LaMg₂Ag₃ (space group P4/mmm, no. 123) / r2SCAN meta-GGA / electrons per atom (filled shells, La 5d) 2.5 / band centre from the Fermi level (filled shells, La 5d) -1.56 eV / electrons per atom (filled shells, La 4f) 0.2 / band centre from the Fermi level (filled shells, La 4f) -1.30 eV / electrons per atom (filled shells, Ag 4d) 9.8 / band centre from the Fermi level (filled shells, Ag 4d) -5.20 eV
C₁₂H₁₈BaN₈O₁₀ (space group C2, no. 5) / r2SCAN+rVV10 / energy above hull 292 meV/atom / cohesive energy 4.66 eV/atom / density 2.09 g/cm³
Ca₂IrCuAl₄ (space group Amm2, no. 38) / r2SCAN meta-GGA / states at the Fermi level per eV per atom of its element (Ca 3d) 0.34 / states at the Fermi level per eV per atom of its element (Ir 5d) 0.35 / states at the Fermi level per eV per atom of its element (Cu 3d) 0.056 / states at the Fermi level per eV per atom of its element (Al 3p) 0.38
Mg3CoBr8 (space group R-3m) / r2SCAN+U+rVV10 / electrons per atom (filled shells, Co 3d) 7.3 / band centre from the valence band top (filled shells, Co 3d) -3.30 eV / electrons per atom (filled shells, Br 4p) 5.7 / band centre from the valence band top (filled shells, Br 4p) -1.77 eV
Mg₂Pd₉Te (space group P4/mmm, no. 123) / r2SCAN meta-GGA / volume 15.7 Å³/atom
MgMn₅O₉F (space group P1, no. 1) / r2SCAN+U / other spins edge below the valence band top 0.00 eV / other spins edge above the conduction band bottom 0.48 eV
Mg₂BeBr₆ (space group C2/c, no. 15) / HSE06 hybrid DFT / computed band gap 5.52 eV
BaCaPtSi₃ (space group Fmmm, no. 69) / r2SCAN meta-GGA / interband ε2 (3 eV) 13 / interband ε2 (5 eV) 5.7
Ni₂Rh₃Pt₄ (space group C2/m, no. 12) / r2SCAN meta-GGA / plasma frequency 4.91 eV / rms Fermi velocity 3.35 ×10⁵ m/s / resistivity times mean free path 7.74 ×10⁻¹⁶ Ω m² / lowest plasma frequency 4.25 eV / highest plasma frequency 5.29 eV / resistivity times mean free path along best axis 6.96 ×10⁻¹⁶ Ω m²
Ba₇SiO₄(BO₃)₃Br (space group P6₃mc, no. 186) / r2SCAN meta-GGA / bulk over shear modulus 2.35 / longitudinal sound speed 4.57 km/s / transverse sound speed 2.38 km/s / mean sound speed 2.67 km/s / Debye temperature 312 K / minimum lattice thermal conductivity 0.80 W/(m K)
DyNiSb₂ (space group P4/nmm, no. 129) / r2SCAN meta-GGA / reflectance (450 nm) 53 % / reflectance (550 nm) 41 % / reflectance (633 nm) 49 % / reflectance (650 nm) 51 %
Hg2SnSiAs4 (space group I-4) / HSE06 hybrid DFT / computed band gap 0.00 eV
C₆H₄CuN₂O₁₀ (space group C2/c, no. 15) / r2SCAN+U+rVV10 / site moments (Cu) 0.76 μB
Rb3Cd2PdF9 (space group P-3m1) / r2SCAN meta-GGA / largest spin moment within a sphere 1.40 μB
AgPdSe₄ (space group P2/c, no. 13) / r2SCAN meta-GGA / states at the Fermi level per eV per atom of its element (Ag 4d) 0.37 / states at the Fermi level per eV per atom of its element (Pd 4d) 0.54 / states at the Fermi level per eV per atom of its element (Se 4p) 0.77
C₁₄H₁₂CdN₆O₆ (space group P2₁/c, no. 14) / r2SCAN+rVV10 / hole mass (along a) 4.0 m_e / hole mass (along b) 9.6 m_e